According to DFT (r2SCAN), polar o-HfO₂ co-doped on the cation sublattice with In (6.25%) and Nb (6.25%) (σ = 0, single SQS configuration, Hf₂₈In₂Nb₂O₆₄) (remark: not checked against measurements) has an ε∞ (mean) of 4.81. According to DD-r2SCAN + one-dimensional multiphonon theory with HSE06 coupling, Ni at an interstitial site in wurtzite GaN (P6₃mc, #186) (μ_tot(q = +2) = 2 μB, μ_tot(q = +1) = 1 μB) (remark: one vibration describes it poorly; depends on where the coupling is taken; such values missed their lab check badly, and real capture can be far faster) has a hole-capture cross section of the +1 charge state at room temperature, direct multiphonon process of 3e-17 cm². At the transition-state theory on ωB97M-V level, the gas-phase reaction TaI5 + NH3 → TaI4(NH2) + HI (remark: not checked against measurements; the barrier from the reactants' complex may be much higher) shows a log10 k_eff (s⁻¹) per molecule at 100 Pa co-reactant pressure and 200 °C of -1.1, a log10 k_eff (s⁻¹) per molecule at 100 Pa co-reactant pressure and 300 °C of -0.5 and a log10 k_eff (s⁻¹) per molecule at 100 Pa co-reactant pressure and 400 °C of -0.1. According to r2SCAN+rVV10, anatase TiO2 with 1 Y for Ti and 1 V for Ti in 8 formula units (lowest arrangement found, stress-free, space group Cm, the ideal anatase cell's axes a ≤ b) (remark: not checked against measurements; functionals give different space groups; the cell is polar, so this may be a frozen ferroelectric's response; includes local shifts around the defects) has an ionic dipole moment per unit volume from formal charges of 7.5 μC cm⁻². According to B2GP-PLYP-D3(BJ)//ωB97X-D3(BJ), the gas-phase dissociative ionization e⁻ + AlCl(NHMe) → AlCl + NHMe⁺ (rearranged) + 2 e⁻ (remark: not checked against measurements) has a thermodynamic energy threshold E_thr at 0 K of 8.17 eV. According to DFT (r2SCAN), a Ga atom (bonded to 4 O; 3.95 Å from the defect) at an O vacancy holding two H (charge +2; as one H on metal and a hydroxyl; the missing O was bonded to 1 In, 1 Ga and 1 Zn; nearest metals Ga at 2.1 Å, Zn at 2.5 Å, In at 2.7 Å, Zn at 3.3 Å and Ga at 3.5 Å) in a-InGaZnO (In:Ga:Zn = 1:3:6) (remark: not checked against measurements; a learned potential made the glass; without the cell's charged background, about 0.2 eV higher per unit of positive charge; with the core hole its sign may differ) has an initial-state gallium 1s core-electron binding energy minus its mean value in the film without defects of 0.22 eV and a Ga 1s binding energy shift without final-state effects, relative to the same atom in the absence of the defect of 0.31 eV. According to hybrid DFT (HSE06), vacant Sn site in free-standing monolayer 1T-SnS₂ (remark: the same atoms are lower as another defect; one charge is never the lowest in HSE06 (negative U); such values missed their lab check) has a double donor level (+2/+1) above Ev of 0.73 eV, a double donor level (+2/+1) below Ec of 1.79 eV, a (+2/+1) transition level referenced to vacuum of -6.71 eV, a donor level (+1/0) above Ev of 0.63 eV, a donor level (+1/0) below Ec of 1.89 eV and a (+1/0) transition level referenced to vacuum of -6.81 eV. At the DFT (r2SCAN) level, Ir (Fm3̄m, #225) ([111] compression with full transverse and shear relaxation) shows a length of the most stretched Ir–Ir bond at 0% compressive strain of 2.718 Å, a length of the most stretched Ir–Ir bond at 0.8% compressive strain of 2.722 Å, a length of the most stretched Ir–Ir bond at 2% compressive strain of 2.730 Å, a length of the most stretched Ir–Ir bond at 4% compressive strain of 2.744 Å, a length of the most stretched Ir–Ir bond at 6% compressive strain of 2.761 Å and a length of the most stretched Ir–Ir bond at 8% compressive strain of 2.780 Å. At the hybrid DFT (HSE06) level, Si-site Co in 4H-SiC (P6₃mc, #186) (4H polytype, charge -2, spin 3/2, on the hexagonal site of Si, about C3v symmetry, nucleus: Co with 4 C at 2.02 to 2.03 Å, part of the defect and with the most spin) (remark: transition-metal guests' couplings missed their lab check; the orbital term is left out, and may be large) shows a smallest-magnitude principal value of the ⁵⁹Co hyperfine tensor of -82.2 MHz, a principal component of A(⁵⁹Co) with intermediate magnitude of -82.2 MHz, a ⁵⁹Co principal hyperfine coupling constant of largest magnitude of -87.0 MHz and a core-polarization contribution to the isotropic hyperfine coupling of ⁵⁹Co of -197 MHz. According to r2SCAN+rVV10 with HSE06 band edges, Ge on Te's site in 2H-MoTe2 (P63/mmc) has a most positive stable charge state of 0.00 e. At the r2SCAN+rVV10 level, a lone rhodium adatom at an A step on Rh(111) whose edge has manganese in every second site (remark: the adatom is metastable, as it's lower once it enters or rearranges the surface; the added element's arrangement is assumed) shows an adsorption energy difference between the foot of the step and the terrace (step minus terrace, negative if the step is favored) of -1.142 eV. At the HSE06 on r2SCAN geometries level, an O atom (of a hydroxyl; neighbours Zn at 1.98 Å (which has 5 O), In at 2.06 Å (5 O); H at 0.985 Å; 0.98 Å from the defect) at interstitial H (charge +1; as a hydroxyl; nearest metals Zn at 2.5 Å, In at 2.5 Å, In at 2.6 Å, Ga at 2.7 Å and In at 3.1 Å) in a-InGaZnO (In:Ga:Zn = 2:1:1) (remark: such values missed their lab check; a learned potential made the glass; the sign means little, as η is near 1) shows a ¹⁷O quadrupole coupling constant (C_Q) of 5.62 MHz and a quadrupole asymmetry parameter η of 0.80. At the r2SCAN+SOC + Boltzmann transport with a constant mean free path level, Ca3Tl5 (Cmcm) (r2SCAN structure, axes b < a < c) (remark: not checked against measurements) shows a transverse orbital magnetoresistance Δρ/ρ at Bλ = 100 T nm (averaged over three axes) of 4.2 %, a transverse orbital magnetoresistance Δρ/ρ at Bλ = 1000 T nm (averaged over three axes) of 81 %, an ordinary (orbital) longitudinal magnetoresistance averaged over three axes at a field–mean-free-path product of 100 T nm of 1.3 % and an ordinary (orbital) longitudinal magnetoresistance averaged over three axes at a field–mean-free-path product of 1000 T nm of 23 %. According to optB88-vdW//rev-vdW-DF2, the reaction Ru(dmbd)(CO)* → Ru(CO)* + dmbd* on Ru/Si-terminated CsCl-type RuSi(110) (dmbd: 2,3-dimethylbutadiene) (remark: this method puts whole depositions too far uphill) has a ΔE_rxn (species adsorbed separately) of 1.03 eV. According to r2SCAN+rVV10, tetragonal Hf₀.₅Zr₀.₅O₂ in P42/nmc with La at 6.25% and Ga at 6.25% of the cation sites and O vacancies at 3.12% of the O sites for charge neutrality (σ = 0, single SQS configuration, Hf₁₄Zr₁₄La₂Ga₂O₆₂) (remark: the tetragonal cell is distorted, and is tetragonal only on average) has a ρ of 7.976 g/cm^3. According to RPBE, L12 VRh₃ has a lattice parameter along the a axis of 3.825 Å. Experimentally, it has a = 3.795 Å (L1_2). At the PBEsol on rescaled r2SCAN geometries (VASP) level, O on As's site at the extrinsic stacking fault on (111) in GaAs (F-43m) (charge +1, relative to its site in the bulk on the polar fault's lower-energy side) (remark: not checked against measurements; uncertain by about 0.005 eV from the potential step across the fault) shows a site energy at 1.2 Å from the fault center toward the cation face (cubic stacking) of 0.021 eV and a relative energy of the site in a hexagonally stacked layer 2.0 Å from the fault centre towards the anion-terminated face of -0.055 eV. According to r2SCAN+rVV10 on rescaled rev-vdW-DF2 geometries, a substitutional O impurity at a lattice site 4.6 Å beneath the (100) surface of W (O displaced from the lattice site after relaxation) (remark: the same calculation in rev-vdW-DF2 missed its lab check on pure metals) has a ΔE for host + H₂O(g) → host with O replacing one W + H₂(g) + W(s) of 3.62 eV. According to RPBE//rev-vdW-DF2, C/RhAl(110) adlayer system with atomic C on the mixed Al/Rh termination (simulation cell of 1.01 nm² in the surface plane) (remark: not checked against measurements; the surface itself rearranges; at best metastable in rev-vdW-DF2) has an E_f per adsorbate at 7.9 nm⁻² (average, referenced to CH₄(g) and H₂(g)) of 3.65 eV, an E_f per adsorbate at 10.9 nm⁻² (average, referenced to CH₄(g) and H₂(g)) of 3.86 eV and an E_f per adsorbate at 11.9 nm⁻² (average, referenced to CH₄(g) and H₂(g)) of 3.95 eV. According to r2SCAN+rVV10, the reaction N-H* + Ru(EtCp)2 → N-Ru(EtCp)* + EtCpH (Ru(EtCp)2 = bis(ethylcyclopentadienyl)ruthenium) on NH₂/NH₃-terminated AlN(0001), with NH₂ on 3/4 and NH₃ on 1/4 of the topmost Al atoms (lateral cell area: 1.00 nm²) (remark: the polar slab has an unscreened field) has a newly formed Ru-N bond length in the product of 2.21 Å. According to r2SCAN+rVV10, pyridine adsorbed on hydroxylated hexagonal La2O3(0001), with 10.0 OH per nm² (non-dissociative adsorption, θ = 0.83 nm⁻²) (remark: not checked against measurements; one of several forms of this termination; the surface is metastable, as it has a lower form) has an E_ads (negative for stable adsorption) of -0.74 eV. According to PBE0-D3(BJ)//ωB97X-D3(BJ), the gas-phase ion-pair formation e⁻ + Hguan → guan⁺ (rearranged) + H⁻ + e⁻ (parent molecule: N,N'-diisopropyl-N'',N''-dimethylguanidine, guan: the neutral radical of the N,N'-diisopropyl-2-dimethylamidoguanidinato ligand) (remark: not checked against measurements) has a thermodynamic energy threshold E_thr at 0 K of 8.88 eV. At the r2SCAN+rVV10 level, tetragonal (P42/nmc) Hf0.25Zr0.75O2 with Ba on 6.25% of the cation sites and compensating vacancies on 3.12% of the O sites (stress-free, one quasi-random Zr23Hf7Ba2O62 cell) (remark: not checked against measurements; the tetragonal cell is distorted, and is tetragonal only on average) shows a bulk modulus (Voigt–Reuss–Hill average) of 190 GPa and a GH of 56 GPa. According to DFT (PBEsol), Ga at the Σ5 (210)[001] symmetric tilt grain boundary in fcc Ag (one solute atom per 0.75 nm²) (remark: only its sign in r2SCAN was checked against measurements) has an effect of solute on work of separation, per solute atom, Rice-Wang (positive = cohesion-enhancing, negative = embrittling), ground-state solute site on either fracture surface of 0.09 eV. According to hybrid DFT (HSE06), perovskite LaPdO₃ (r2SCAN-relaxed structure, c < a < b) has a ⟨vF⟩ of 6.51 ×10⁵ m/s. At the ωB97M-V//ωB97X-D3(BJ) level, gaseous SnCl4(NCMe) (name: (acetonitrile)tetrachlorotin) shows a Cl(3p) character of the attached electron's orbital after anion fragmentation of 49 %, a Sn(5s) character of the attached electron's orbital after anion fragmentation of 35 %, a Sn(5p) character of the attached electron's orbital after anion fragmentation of 12 % and an RMS radius of the excess-electron orbital in the fragmented anion of 2.3 Å. According to RPBE//rev-vdW-DF2, the reaction Ni(CH2CHCH2)(Cp)* + H* → Ni(CH2CHCH2)* + CpH* on Si-terminated NiSi2(111) (remark: the path may rise further; only an estimate, as no saddle converged) has a ΔE‡ from the separately adsorbed reactants of 1.19 eV. At the r2SCAN+rVV10 on rescaled PBEsol geometries level, the ledge along [11̄1] on the (110)-oriented surface of Mo1 Si2 (C11b structure, unreconstructed, one layer high, from the vicinal (3 2 -1) surface with terraces 9.8 Å wide, lowest-energy edge termination in PBEsol at midway chemical potentials, whose least coordinated atom is Si with 5 neighbours, stoichiometric) (remark: such dipoles came out smaller than the few measured ones) shows a dipole moment per step-edge period μ_step (positive for a work function decrease) of -0.223 D. At the DFT (r2SCAN) level, a Ga atom (neighbours O at 1.84, 1.86 and 1.87 Å; H at 1.57 Å; nearest metal Zn at 3.14 Å; 1.57 Å from the defect) at an O vacancy holding one H (charge -1; as H on metal; the missing O was bonded to 2 In, 1 Ga and 1 Zn; nearest metals Zn at 2.1 Å, Ga at 2.2 Å, In at 2.6 Å, Ga at 3.2 Å and In at 3.2 Å) in amorphous InGaZnO₄ with a low mass density of 4.75 g cm⁻³ (remark: not checked against measurements; a learned potential made the glass; it may ionize in a larger cell; metals trap two of the electrons, and in HSE06 such forms are almost never as stable as charge +1; includes a lasting rearrangement of the glass; without the cell's charged background, about 0.2 eV higher per unit of positive charge; with the core hole its sign may differ) shows an initial-state gallium 1s core-electron binding energy minus its mean value in the film without defects of 0.00 eV and a Ga 1s binding energy shift without final-state effects, relative to the same atom in the absence of the defect of -0.07 eV. According to PBEsol on r2SCAN geometries, shear displacement of 1/3[11̄00] across the (0001) slip plane in Ti (P6₃/mmc, #194) (3% out-of-plane tensile strain, with work against the resulting constant stress counted in the energy) (remark: not checked against measurements; the true top may lie between two points) has a γus (normal relaxation only) of 375 mJ/m² and a generalised stacking fault energy at complete slip, with relaxation restricted to the normal direction of 291 mJ/m². At the r2SCAN ΔSCF on HSE06 geometries level, an O atom (bonded to 1 H at 1.00 Å, 1 Si at 1.68 Å and 1 Ga at 2.15 Å; bonded to the added H; 0.6 Å into the amorphous InGaZnO4 from the interface) at interstitial H (charge +1; at the interface) in a stack of amorphous SiO2 on amorphous InGaZnO4 (remark: atoms' shifts narrowly missed their lab check; one small model of the interface; includes a wider rearrangement of the stack) shows an O 1s chemical shift relative to the same atom in the absence of the defect of 1.38 eV. At the ωB97X-D3(BJ) level, gaseous PdF4 (name: palladium tetrafluoride) shows a Hirshfeld charge on Pd of 1.08 e, a Hirshfeld charge per F atom of -0.27 e, a Hirshfeld spin population on the Pd atom of 1.07 and an unpaired spin population on each fluorine from Hirshfeld analysis of 0.23.